We ran LDA on a two-dimensional (2D) nanosheet of La2GeI2 (R-3m) (3 layers thick) and found that its VBM depth below vacuum is 5.06 eV.